| Compound | Symmetry | System | Method | Remark | VBM depth below vacuum [eV] |
|---|---|---|---|---|---|
| Na4UO5 | I4/m | (001) surface, 4.6 Å film | r²SCAN+rVV10 | - | 4.54 |
| YScN2 (010) | #12 | film thickness 14.9 Å | HSE03 | - | 3.34 |
| Sc2O2ClBr | Pmm2 | sheet, 3 layers | HSE06+D3 | doubtful | 8.23 |
| GeAs2 | - | freestanding sheet | PBEsol | - | 5.03 |
| BiAsS3 (001) | #62 | film thickness 13.0 Å | PBEsol | - | 5.36 |
| double perovskite La2NiPtO6 (010) | - | film thickness 11.3 Å | r2SCAN | - | 5.49 |
| Ca2MgS3 (10-10) | #164 | film thickness 10.1 Å | PBEsol+D3(BJ) | - | 5.12 |
| NaVF4 (001) | #14 | film thickness 3.7 Å | HSE06 | - | 6.14 |